Formula; System; Theory; Remark; ΔE_ZPE of the intrinsic activation barrier (adsorbed state → TS) [eV]; ΔZPE of the transition state relative to the separated reactants [eV]
clean Si(001)-2×1 with rebonded SB steps; reaction NH3(g) → NH2* + H* (dissociative adsorption) at two neighbouring rebonded atoms at a step's foot (bare Si and bare Si), 4.73 nm² cell; r2SCAN+rVV10; "its electronic state is in doubt; other bonds change too; the steps were kept buckled, though a level form with spins is lower in some methods"; -0.18; -0.03